Q: What does r2SCAN+DMFT at 600 K, paramagnetic give for Na2NbSe3 (P63/mcm) (double counting: following, kelvin: 600)?
A: The charge gap of the paramagnetic DMFT solution is 0.0 eV, the maximum persistent local moment μ$_{loc}$ (one Cartesian component, paramagnetic DMFT) is 0.66 μ_B and the largest unscreened (instantaneous) local moment along one axis within DMFT is 1.71 μ_B.

Q: What does diffusion Monte Carlo on cohesion (with LDA's fixed nodes, against r2SCAN) give for Cs$_{3}$SI (P4/nmm)?
A: The DMC correction to E$_{coh}$ is 0.11 eV/atom.

Q: What does DFT-r2SCAN give for CaZn$_{2}$O$_{3}$ (Cc)?
A: The D$_{calc}$ is 4.61 g/cc, the signed distance to the hull of all other phases (positive above) is 57 meV atom⁻¹ and the cohesive energy per atom is 4.37 eV/atom.

Q: What does r2SCAN+rVV10 give for La$_{2}$TiWS$_{6}$ (P2$_{1}$)?
A: The D$_{calc}$ is 5.69 g/cc, the signed distance to the hull of all other phases (positive above) is 34 meV atom⁻¹, the cohesive energy per atom is 5.88 eV/atom and the DOS at E$_{F}$ is 0.13 per eV per atom.

Q: What does r2SCAN+rVV10 give for ZrAs$_{2}$Se$_{5}$ (C2/m)?
A: The atomic volume is 25 A^3/atom.

Task: estimate the DFT-r2SCAN result for Co$_{2}$Fe$_{4}$O$_{9}$ (P-3c1).
Answer: atomic volume 10 A^3/atom

Q: What does r2SCAN+U give for Li$_{3}$MgNiCrMo$_{2}$O$_{8}$ (C222)?
A: The D$_{calc}$ is 5.21 g/cc.

Task: estimate the DFT-r2SCAN result for MgTi7O12 (C2/c).
Answer: largest atomic magnetic moment 0.75 μ_B, μ_0M_s 0.32 T, modulus of the electron spin polarization P(E$_{F}$) 90 % and lowest energy among non-FM spin configurations, referenced to FM 11 meV per magnetic atom